Calculated properties

| formula | space group | method | result |
|---|---|---|---|
| Rb2Se3 | Cmc21 | r²SCAN+rVV10 | average on-site harmonic force constant for rubidium 32 N/m; average on-site harmonic force constant for selenium 90 N/m |
| Y4FeGa12 | Im-3m, #229 | r2SCAN | average on-site harmonic force constant for yttrium 130 N/m; average on-site harmonic force constant for iron 136 N/m; average on-site harmonic force constant for gallium 83 N/m |
| Ba5Bi2O10 | Cc, #9 | r2SCAN | average on-site harmonic force constant for barium 93 N/m; average on-site harmonic force constant for bismuth 480 N/m; average on-site harmonic force constant for oxygen 129 N/m |
| SrTeS3 | Pna21, #33 | r²SCAN+rVV10 | average on-site harmonic force constant for strontium 59 N/m; average on-site harmonic force constant for tellurium 206 N/m; average on-site harmonic force constant for sulfur 94 N/m |
| NiSb2 | Pnnm, #58 | r2SCAN | average on-site harmonic force constant for nickel 147 N/m; average on-site harmonic force constant for antimony 126 N/m |
| Co2(TeO3)F2 | Pnma, #62 | r²SCAN+U | average on-site harmonic force constant for cobalt 173 N/m; average on-site harmonic force constant for tellurium 490 N/m; average on-site harmonic force constant for oxygen 223 N/m; average on-site harmonic force constant for fluorine 88 N/m |
| ErPt3 | Pm-3m | r2SCAN | average on-site harmonic force constant for erbium 173 N/m; average on-site harmonic force constant for platinum 154 N/m |
| Ba3CoSn2O9 | P-3m1 | r²SCAN+U | average on-site harmonic force constant for barium 114 N/m; average on-site harmonic force constant for cobalt 192 N/m; average on-site harmonic force constant for tin 377 N/m; average on-site harmonic force constant for oxygen 146 N/m |